Calculated properties

| Crystal | Space group | Method | Result |
|---|---|---|---|
| ZnAlPO | Pca2₁ | AK13 | electron band mass 0.36 m₀ |
| Sc₂ZnSi₂ | P4/mbm | GGA-PBEsol | lowest Γ-point phonon frequency excluding acoustic modes (imaginary reported as negative) 83.80 cm⁻¹; phonon-limited basal-plane resistivity at 300 K 19.93 micro-ohm cm; phonon-limited resistivity along the c axis at 300 K 28.74 micro-ohm cm; electron-phonon coupling constant λ 0.163; conduction-electron mean free path at 300 K 14.53 nm |